DFT results

Within RPBE, Ag-doped Σ9 (221)[1-10] symmetric tilt grain boundary of fcc Cu (one solute per 0.77 nm² of boundary area) (remark: the same calculation in r2SCAN missed its lab check) is found to have an impurity segregation energy from substitutional solution in bulk copper, energetically most favourable site (negative if bound) of -0.19 eV.
cobalt at the coincidence-lattice interface of copper (111) with the titanium-terminated (111) face of TiN (substituting on the most compressed Cu site, one solute atom per 0.66 nm², matched at 4:3 surface cells, rotated by 30°, TiN strained by -2.4% and -2.4%) was studied in r²SCAN (remark: not checked against measurements; an idealized interface, with no sites tried inside the TiN), where its dopant or impurity segregation energy, bulk Cu substitutional site as zero (negative if trapped) equals -0.01 eV.